RPBE//rev-vdW-DF2 gives CH2CHCHC* → CHCHCHC* + H* on Ru(10-11) an energy barrier for the surface reaction from the adsorbed initial state of 0.39 eV.
optB88-vdW//rev-vdW-DF2 gives MoO2I* → MoO2* + I* on Mo(110) (remark: the same calculation in rev-vdW-DF2 missed its lab check; a bond is so stretched that an adsorbate may be little more than its pieces) an energy barrier for the surface reaction from the adsorbed initial state of 0.08 eV.